{"formula": "aluminum nitride", "case": "interstitial aluminum (Al_i), charge +2, spin 1/2, about C3v symmetry, nucleus: Al with 3 N at 1.83 Å and 6 Al at 2.41 Å, part of the defect and with the most spin", "xc": "PBEsol on HSE06 geometries", "remark": "this charge is never the stable one; the isotropic part lacks core polarization", "isotropic ²⁷Al HFCC [MHz]": 949, "²⁷Al dipolar hyperfine coupling b (A_∥ = a_iso + 2b) [MHz]": 42.7}
{"formula": "alpha-alumina", "case": "copper interstitial (Cu_i), charge 0, spin 1/2, about C1 symmetry, nucleus: Al with 5 O at 1.79 to 2.21 Å and 1 Cu at 2.12 Å, with the most spin", "xc": "HSE", "remark": "this charge is never the stable one; the isotropic part lacks core polarization", "isotropic ²⁷Al HFCC [MHz]": 1170, "²⁷Al dipolar hyperfine coupling b (A_∥ = a_iso + 2b) [MHz]": 30.0}